Computed values

1. rhombohedral Ir4SnSb3(21-31) [R3]: DFT-r2SCAN (remark: perhaps lowered by a distortion) surface energy 0.96 J/m2
2. B20 cobalt monogermanide(110): DFT-r2SCAN surface energy 1.19 J/m2
3. monoclinic CsTi2W8Si20N40 [Pm]: DFT-r2SCAN (remark: the magnetic order is undecided) net magnetic moment 0.01 μB/atom
4. hexagonal MoB2S4 [P-6]: an optimally tuned hybrid with spin-orbit coupling computed band gap 2.39 eV
5. trigonal Sc5ZrN4(0001) [P-3m1]: r2SCAN+rVV10 surface energy 1.97 J/m2
6. fluorite-type cobalt disilicide [Fm-3m]: DFT-r2SCAN shear modulus 80 GPa, Young's modulus 211 GPa; vs experiment: Young's modulus 160 GPa
7. monoclinic neodymium tritelluride (NdTe3) [P2_1/m]: r2SCAN+D4 density 6.27 g/cm³, energy above competing phases 178 meV/atom, states at Fermi level 0.59 per eV per atom
8. tetragonal Ta3Sn [P4/nmm]: DFT-r2SCAN density 14.43 g/cm³, energy above competing phases 134 meV/atom, cohesive energy 6.73 eV/atom, states at Fermi level 0.87 per eV per atom
9. tetragonal TiPt8(411) [I4/mmm]: DFT-r2SCAN surface energy 2.00 J/m2
10. 2H-YCuO2(11-20), against: GaAs: band alignment (HSE06, as a correction to r2SCAN+rVV10) barrier for electrons from GaAs by HSE06 3.03 eV, barrier for holes from GaAs by HSE06 -0.51 eV, limiting barrier from GaAs by HSE06 -0.51 eV
11. tetragonal Mg3Zn3Te4Se2 [P-4m2], H_i center: the study of a defect (r2SCAN, against HSE06's band edges) defect's formation energy in mid-gap, under the growth that favours it 1.50 eV
12. CdP2H [P21/c]: DFT-r2SCAN bulk modulus 38 GPa
13. monoclinic Nd4SmTbTa2N8(20-1) [C2]: DFT-r2SCAN (remark: on the Nd2TbTaN3 side of (20−1), N next to Nd, H to N) energy of NH3's fragments side by side in r2SCAN -1.12 eV
14. trigonal Ti10Hg2PbB16 [P3m1]: DFT-PBEsol bulk modulus 197 GPa
15. cubic CsNaO [P2_13]: DFT-PBEsol volume 21.2 Å³/atom
16. tetragonal Ti2CuHg2 [I4/mmm]: r2SCAN+rVV10 volume 17.4 Å³/atom